Simulation summary

Q: What does r2SCAN+rVV10 give for potassium on the scandium site in wolframite-type ScTaO$_4$ (substituted fraction x = 1/8)?
A: The calculated widest gap near the Fermi level is 3.383 eV and the calculated gap between filled and empty levels is 0.968 eV.

When undoped LaAlO3 (perovskite, R-3c) is measured, the band gap is 5.6 eV.
Task: estimate the PBE0 result for mercury on the aluminum site in rhombohedral LaAlO$_3$ in R$\bar{3}$c (substituted fraction x = 1/14) (remark: doubtful: the run may have ended in a false, metastable or unconverged electronic or spin state).
Answer: calculated widest gap near the Fermi level 4.422 eV and calculated gap between filled and empty levels 0.000 eV